Simulation summary

Within r²SCAN on HSE06 geometries, a substitutional palladium atom in diamond cubic silicon (defect charge +1, electron spin 1/2, point symmetry close to C_3v) is found to have a total palladium spin population of 0.18 electrons and a total silicon spin population of 0.82 electrons.